When BaTb<sub>2</sub>O<sub>4</sub> [Pnma] is calculated with HSE (remark: 4f levels left out), the calculated direct band gap is 4.72 eV.
We ran HSE on Mg<sub>2</sub>InPN<sub>4</sub> [Pmn2<sub>1</sub>] and found that its calculated direct band gap is 3.29 eV, its bandgap calculated with spin–orbit coupling (SOC) is 3.28 eV, its ρ is 4.39 g/cc and its formation energy with respect to competing phases is 26 meV per atom.